First-principles data

crystal	system	method	remark	result
gaseous Si(iPr)F3	name: trifluoro(isopropyl)silane	B2GP-PLYP-D3(BJ)//ωB97X-D3(BJ)	not checked against measurements	VIE 11.40 eV; adiabatic ionization energy (AIE) 10.26 eV
gaseous SeCl(OiPr)	name: chloro(isopropoxo)selenium	r²SCAN-D4//ωB97X-D3(BJ)	not checked against measurements	VIE 8.53 eV; vertical electron affinity 0.20 eV; adiabatic electron affinity (EA_a) 1.82 eV; E(neutral) − E(anion) at the anion's equilibrium geometry 3.18 eV
gaseous WFCl3	name: trichlorofluorotungsten	PBE0-D3(BJ)//ωB97X-D3(BJ)	not checked against measurements	VIE 8.49 eV; adiabatic ionization energy (AIE) 8.17 eV; vertical electron affinity 1.34 eV; adiabatic electron affinity (EA_a) 2.19 eV; E(neutral) − E(anion) at the anion's equilibrium geometry 3.37 eV
gaseous CH2FO	name: fluoromethoxy radical	B2GP-PLYP-D3(BJ)//ωB97X-D3(BJ)	not checked against measurements	VIE 12.35 eV; AIE (cation rearranges) 7.19 eV; vertical electron affinity 2.16 eV; E(neutral) − E(anion) at the anion's equilibrium geometry 3.05 eV
gaseous SnMeBr2	name: dibromo(methyl)tin	B2GP-PLYP-D3(BJ)//ωB97X-D3(BJ)	not checked against measurements	VIE 8.39 eV; adiabatic ionization energy (AIE) 7.54 eV; vertical electron affinity 2.46 eV; adiabatic electron affinity (EA_a) 3.18 eV; E(neutral) − E(anion) at the anion's equilibrium geometry 3.57 eV
gaseous COBr2	name: carbonyl bromide	CCSD(T)//ωB97X-D3(BJ)	-	VIE 10.98 eV
gaseous PH2(NHMe)	name: (methylamino)phosphine	B2GP-PLYP-D3(BJ)//ωB97X-D3(BJ)	not checked against measurements	VIE 9.34 eV; adiabatic ionization energy (AIE) 8.11 eV
gaseous MeCp	name: methylcyclopentadienyl radical	CCSD(T)//ωB97X-D3(BJ)	not checked against measurements	VIE 8.16 eV; vertical electron affinity 1.45 eV; E(neutral) − E(anion) at the anion's equilibrium geometry 1.85 eV